DFT results

PBEsol ΔSCF on r²SCAN+rVV10 geometries run on SiO2 (amorphous, dried, strained and exposed Si, free OH: 1.4/nm²), Si atom (bonded to 2 H and 2 N) of intact adsorbed SiH2(NHtBu)2, adsorbed at a surface density of 0.69 × 10¹⁴ per cm² (remark: not checked against measurements; one small patch, and a learned potential made the glass; the surface is metastable, as it has a lower form) finished: core-level Si 2p3/2 binding-energy shift (relative to Si bonded to 2 H and 2 N in gaseous SiH2(NHtBu)2) = 1.48 eV
HSE06 ΔSCF on r²SCAN+rVV10 geometries run on clean (10-10)-oriented AlN surface, Si atom (in H7NSi3; bonded to 2 H and N, and to N of the surface; one of 2 alike) of reacted trisilylamine (split into H7NSi3 (on N) and 2 × H (on Al)), adsorbed at a surface density of 1.08 × 10¹⁴ per cm² (remark: not checked against measurements; other products may be lower) finished: Si 2p3/2 core-electron binding energy shift (ΔCEBE) relative to Si attached to 3 H and N in an isolated SiH3(NSi2H6) molecule = -0.54 eV
PBEsol ΔSCF on r²SCAN+rVV10 geometries run on fluorinated monoclinic HfO2(001), with 7.6 bridging F per nm², Si atom (in H6NSi2; bonded to 3 H and N; one of 2 alike) of reacted trisilylamine (split into H6NSi2 (on Hf) and SiH3 (on O)), coverage 0.95 per nm² (remark: not checked against measurements; one of several forms of this termination; the surface is metastable, as it has a lower form; other products may be lower) finished: Si 2p3/2 core-electron binding energy shift (ΔCEBE) relative to Si attached to 3 H and N in an isolated SiH3(NSi2H6) molecule = -0.96 eV
HSE06 ΔSCF on r²SCAN+rVV10 geometries run on Si(100)-(2×1), with one F on each dimer atom, Si atom (in C2H8NSi; bonded to 2 H and N, and to F of the surface) of reacted SiH3(NMe2) (split into C2H8FNSi (with F from the slab, with no bond to the surface) and H (on Si)), coverage 0.85 per nm² (remark: not checked against measurements; other products may be lower) finished: core-level Si 2p3/2 binding-energy shift (relative to Si bonded to 3 H and N in gaseous SiH3(NMe2)) = 0.70 eV
r²SCAN ΔSCF on r²SCAN+rVV10 geometries run on bare C54-phase TiSi2(001), Si atom (bonded to 2 H, and to 2 Si and Ti of the surface) of intact adsorbed SiH2, adsorbed at a surface density of 0.64 × 10¹⁴ per cm² (remark: not checked against measurements; the thin slab distorts; the surface is metastable, as it has a lower form) finished: E_B(Si 2p3/2) + Φ(adsorbate-free surface) − E_B(Si 2p3/2 of Si bonded to 2 H in gas-phase SiH2) = -4.82 eV, Si 2p3/2 binding-energy shift excluding final-state relaxation, with the pre-adsorption surface work function added (reference: Si bonded to 2 H in gas-phase SiH2) = -0.57 eV, final-state (FS) term of the Si 2p3/2 CLS (ref. Si bound to 2 H in SiH2 gas, adsorbate-free surface WF added) = -4.25 eV
r²SCAN ΔSCF on r²SCAN+rVV10 geometries run on β-Si3N4(0001) surface with 6.0 NH2 and 6.0 NH groups per nm², Si atom (in C2H10N3Si; bonded to H and 2 N, and to N of the surface) of the adsorbed product of the step N-SiH(NMe2)2* + N2H4 → N-SiH(NMe2)(NHNH2)* + HNMe2 (earlier: SiH(NMe2)3 binds at N-H and loses NMe2 as HNMe2), adsorbed at a surface density of 0.67 × 10¹⁴ per cm² (remark: not checked against measurements; the product may have lower forms) finished: core-level Si 2p3/2 binding-energy shift relative to Si bonded to H and 3 N in gaseous SiH(NMe2)3 = -1.02 eV, initial-state part of the Si 2p3/2 shift (relative to Si bonded to H and 3 N in gaseous SiH(NMe2)3) = -0.12 eV, final-state (screening) part of the Si 2p3/2 shift (relative to Si bonded to H and 3 N in gaseous SiH(NMe2)3) = -0.90 eV
HSE06 ΔSCF on r²SCAN+rVV10 geometries run on clean (111)-oriented Cu2O surface, Si atom (in SiH3; bonded to 3 H, and to 3 Cu of the surface) of reacted Si2H6 (split into SiH3 (on Cu and O) and SiH3 (on Cu)), adsorbed at a surface density of 0.81 × 10¹⁴ per cm² (remark: not checked against measurements; another termination may be more stable; the surface is metastable, as it has a lower form; includes a rearrangement of the slab; other products may be lower) finished: ΔBE(Si 2p3/2) vs. Si bonded to 3 H and Si in Si2H6(g) = -1.03 eV
r²SCAN ΔSCF on r²SCAN+rVV10 geometries run on clean (101) face of TiO2 in the anatase structure, Si atom (bonded to N and 3 C) of intact adsorbed SiMe3(NMe2), adsorbed at a surface density of 0.86 × 10¹⁴ per cm² (remark: not checked against measurements) finished: binding-energy shift ΔE_B of the Si 2p3/2 level from that of Si bound to N and 3 C in gaseous (CH3)3SiN(CH3)2 = 0.28 eV, initial-state part of the Si 2p3/2 BE shift, referenced to Si bonded to N and 3 C in gaseous SiMe3(NMe2) = 1.41 eV, final-state effect on the Si 2p3/2 BE shift, referenced to Si bonded to N and 3 C in the gas-phase DMATMS molecule = -1.13 eV